Computed values

- surface step RhF$_{6}$* → RhF$_{5}$* + F* on the Si-terminated (011) facet of MnP-structured RhSi (axis convention b < a < c) at 12.6 Si/nm² precoverage, A = 1.58 nm²: optB88-vdW//rev-vdW-DF2 (remark: the same calculation in rev-vdW-DF2 missed its lab check on clean surfaces' barriers; the surface itself rearranges; the layer rearranges into a higher form than its reference, and a lower one may exist; the search may have missed a lower arrangement of the layer; no saddle was found on the path; further bonds break past the saddle) energy of the proposed path's top relative to the gas-phase reactant -8.14 eV